{"compound": "AsSc3Se2", "space_group": "C2/m, no. 12", "system": "(010) slab, 11.5 Å thick layer", "method": "vdW-DF2", "workfunction [eV]": 3.90}
{"compound": "AuY", "system": "(100)-oriented film, approximately 11 Å thick", "method": "r2SCAN", "workfunction [eV]": 3.34}
{"compound": "CaIrPtSi2", "space_group": "P4/nmm, no. 129", "system": "(100) slab, 8.2 Å thick layer", "method": "r2SCAN+SOC", "workfunction [eV]": 4.22}
{"compound": "HfSiTi", "system": "(101)-oriented film, thickness ≈ 10 Å, indices referred to the ordered cell, Zr substituted for the outermost Ti", "method": "r2SCAN", "workfunction [eV]": 3.27}
{"compound": "Mg5AgSn4", "space_group": "P4/mmm", "system": "(110) surface, 4.7 Å film", "method": "PBEsol", "workfunction [eV]": 4.06}
{"compound": "AuScY2", "space_group": "Imm2, no. 44", "system": "(100) slab, 5.4 Å thick layer", "method": "SCAN+rVV10", "workfunction [eV]": 3.43}
{"compound": "AgAlAu4Mg2", "space_group": "R-3m, no. 166", "system": "(11-20) slab, 6.8 Å thick layer", "method": "PBEsol", "remark": "doubtful", "workfunction [eV]": 4.39}
{"compound": "NbSbTi2", "space_group": "P4/mmm, no. 123", "system": "(110) slab, 12.2 Å thick layer", "method": "HSE06", "workfunction [eV]": 4.23}
{"compound": "CN5Nb2Ti4", "space_group": "C2/m, no. 12", "system": "(100) slab, 13.6 Å thick layer", "method": "r2SCAN", "workfunction [eV]": 3.17}
{"compound": "MoSi2-type PdTi2", "system": "(101) slab, 5.9 Å thick layer", "method": "mBEEF", "workfunction [eV]": 3.49}
{"compound": "Pt5Rh6Ta", "space_group": "Cmmm, no. 65", "system": "(010) slab, 5.8 Å thick layer", "method": "r2SCAN+SOC", "workfunction [eV]": 5.11}
{"compound": "MnFe2PdNi2", "space_group": "P4mm", "system": "(110) surface, 7.4 Å film", "method": "vdW-DF", "workfunction [eV]": 4.17}
{"compound": "Ti4CO5", "space_group": "C2/m", "system": "(100) surface, 12.2 Å film", "method": "HISS", "workfunction [eV]": 3.10}
{"compound": "AgAlScZn", "space_group": "F-43m, no. 216", "system": "(110) slab, 9.1 Å thick layer", "method": "r2SCAN+SOC", "workfunction [eV]": 4.23}
{"compound": "CeN", "space_group": "Fm-3m, no. 225", "system": "(110) slab, 5.3 Å thick layer", "method": "r2SCAN", "workfunction [eV]": 2.21}
{"compound": "CIn2Ti4", "space_group": "I4_1/amd, no. 141", "system": "(001) slab, 19.1 Å thick layer", "method": "HSE12s", "workfunction [eV]": 4.02}